First-principles data

- AlAuFeTa [#216]: LDA+SOC (remark: not the ground state) N(E) within ~0.2 eV of EF 0.664 states/eV per atom, maximum local spin moment 1.473 Bohr magnetons, largest magnitude of the atomic orbital moment μL 0.053 Bohr magnetons
- W2VTi [#65]: DFT-PBEsol N(E) within ~0.2 eV of EF 1.174 states/eV per atom, average band velocity magnitude at EF 3.596 10⁵ m/s, modulus of rigidity (Hill average) 73.71 GPa, Young's modulus E in the Hill approximation 200.0 GPa, free-carrier plasma energy averaged over all directions 6.581 eV, orientationally averaged ρλ figure of merit 5.913 10⁻¹⁶ Ω m²
- ZrTiHf2N4 [#10]: DFT-r2SCAN N(E) within ~0.2 eV of EF 0.359 states/eV per atom
- Ti2N [R-3m]: HISS N(E) within ~0.2 eV of EF 0.572 states/eV per atom, average band velocity magnitude at EF 4.334 10⁵ m/s
- Hf3VC4 [Pmmm]: DFT-r2SCAN N(E) within ~0.2 eV of EF 0.295 states/eV per atom
- Ti [#191], +1.5% strain applied along the [0001] axis: DFT-HSE06 N(E) within ~0.2 eV of EF 0.472 states/eV per atom, average band velocity magnitude at EF 2.285 10⁵ m/s, strain energy 3.737 meV atom⁻¹, uniaxial stress (tension positive) 4.207 GPa
- PdRu3Zr2Si3 [#38]: AM05 N(E) within ~0.2 eV of EF 0.680 states/eV per atom
- GaIn3P2Sb2 [#160], (0001) in-plane biaxial strain of +3.6%, no out-of-plane cell relaxation: DFT-r2SCAN N(E) within ~0.2 eV of EF 0.030 states/eV per atom, strain energy 28.73 meV atom⁻¹, average in-plane normal stress (+ tensile, − compressive) 4.082 GPa
- AgCuHf [#107]: AM05 N(E) within ~0.2 eV of EF 0.559 states/eV per atom, average band velocity magnitude at EF 2.663 10⁵ m/s
- isoferroplatinum (Pt3Fe), -1.5% strain applied along the [110] axis: mBEEF (remark: not the ground state) N(E) within ~0.2 eV of EF 0.833 states/eV per atom, average band velocity magnitude at EF 4.121 10⁵ m/s, near-EF spin polarization -21.58 %, maximum local spin moment 3.484 Bohr magnetons, strain energy 2.851 meV atom⁻¹, uniaxial stress (tension positive) -4.444 GPa; vs observed: unstrained Pt3Fe (Pm-3m): ordered moment = 3.3 μB (for Fe)
- GaIn4AsSb4 [#160]: DFT-PBEsol N(E) within ~0.2 eV of EF 0.051 states/eV per atom, modulus of rigidity (Hill average) 22.28 GPa, Young's modulus E in the Hill approximation 57.57 GPa, c11 78.71 GPa, c12 31.54 GPa, c13 26.81 GPa
- GaAg6 [#12]: HISS N(E) within ~0.2 eV of EF 0.220 states/eV per atom
- AlPtMo5Nb [#25]: DFT-PBEsol N(E) within ~0.2 eV of EF 0.864 states/eV per atom, modulus of rigidity (Hill average) 118.4 GPa, Young's modulus E in the Hill approximation 307.4 GPa, Poisson's ratio from the Hill-averaged bulk and shear moduli 0.298, polycrystalline longitudinal sound velocity 6.186 km s⁻¹, aggregate shear-wave velocity VS 3.320 km s⁻¹
- PtSr4 [#10]: GAM N(E) within ~0.2 eV of EF 0.714 states/eV per atom
- V2Mo [#227]: DFT-r2SCAN N(E) within ~0.2 eV of EF 0.558 states/eV per atom, modulus of rigidity (Hill average) 80.72 GPa, Young's modulus E in the Hill approximation 216.5 GPa, c11 340.6 GPa, c12 170.3 GPa, c44 77.90 GPa
- PdIn2 [Fm-3m]: DFT-PBEsol N(E) within ~0.2 eV of EF 0.375 states/eV per atom, average band velocity magnitude at EF 11.69 10⁵ m/s, modulus of rigidity (Hill average) 27.49 GPa, Young's modulus E in the Hill approximation 74.95 GPa, c11 125.1 GPa, c12 74.28 GPa
- Ti3Se2S4 [#12]: BEEF-vdW N(E) within ~0.2 eV of EF 0.177 states/eV per atom
- AlB2-type TaB2 [#191], -3% strain along [11-20], no Poisson relaxation: DFT-HSE06 N(E) within ~0.2 eV of EF 0.272 states/eV per atom, average band velocity magnitude at EF 10.59 10⁵ m/s, strain energy 17.83 meV atom⁻¹, uniaxial stress (tension positive) -22.14 GPa
- In2CuPdAu2 [#115]: r²SCAN-L N(E) within ~0.2 eV of EF 0.341 states/eV per atom
- SnAu2Ba2 [#71], (100) biaxial strain, ε = +1.5%: DFT-HSE06 N(E) within ~0.2 eV of EF 0.262 states/eV per atom, strain energy 2.861 meV atom⁻¹, average in-plane normal stress (+ tensile, − compressive) 0.877 GPa
- AlRh2Mo [#123]: r²SCAN+rVV10+SOC N(E) within ~0.2 eV of EF 0.331 states/eV per atom, average band velocity magnitude at EF 5.828 10⁵ m/s
- Sc2TiGaC [P4/mmm]: DFT-PBEsol N(E) within ~0.2 eV of EF 0.467 states/eV per atom, modulus of rigidity (Hill average) 98.88 GPa, Young's modulus E in the Hill approximation 234.2 GPa, c11 278.2 GPa, c12 30.62 GPa, c13 47.42 GPa
- ZrHfS2Se2 [#12], using the HfVS2Se2 cell parameters: MS-B86bl N(E) within ~0.2 eV of EF 0.057 states/eV per atom
- Zr3TaCN3 [#99]: DFT (LDA) N(E) within ~0.2 eV of EF 0.332 states/eV per atom
- PbSi4C [#44], -3.6% strain applied along the [010] axis: r²SCAN+SOC N(E) within ~0.2 eV of EF 0.249 states/eV per atom, strain energy 11.45 meV atom⁻¹, uniaxial stress (tension positive) -5.546 GPa
- Pt3Ba [#166]: DFT-PBEsol (remark: doubtful) N(E) within ~0.2 eV of EF 0.544 states/eV per atom, average band velocity magnitude at EF 5.564 10⁵ m/s
- GaTi4Ge [#123]: DFT-PBEsol N(E) within ~0.2 eV of EF 0.675 states/eV per atom, free-carrier plasma energy averaged over all directions 2.676 eV, intraband plasma frequency ωp (E ∥ ab) 2.957 eV, Drude plasma energy ħω_p along the c axis 2.000 eV, orientationally averaged ρλ figure of merit 23.25 10⁻¹⁶ Ω m², in-plane ρ0 × λ (⊥ c) 18.97 10⁻¹⁶ Ω m²
- TaV [#65], using the VMo cell parameters: DFT-r2SCAN N(E) within ~0.2 eV of EF 1.462 states/eV per atom, average band velocity magnitude at EF 4.499 10⁵ m/s, free-carrier plasma energy averaged over all directions 8.448 eV, orientationally averaged ρλ figure of merit 3.819 10⁻¹⁶ Ω m²
- Ti2SSe3 [Pm], +3% uniaxial strain along [100]: BEEF-vdW N(E) within ~0.2 eV of EF 0.252 states/eV per atom, strain energy 0.367 meV atom⁻¹, uniaxial stress (tension positive) 0.321 GPa
- infinite-layer CuCaO2, +2% strain along [100], no Poisson relaxation: rev-vdW-DF2 N(E) within ~0.2 eV of EF 0.186 states/eV per atom, average band velocity magnitude at EF 6.487 10⁵ m/s, strain energy 4.217 meV atom⁻¹, uniaxial stress (tension positive) 5.462 GPa
- LaC [#217]: r²SCAN+D4 N(E) within ~0.2 eV of EF 0.996 states/eV per atom
- Ba3La [I4/mmm]: DFT (LDA) N(E) within ~0.2 eV of EF 1.425 states/eV per atom, average band velocity magnitude at EF 3.860 10⁵ m/s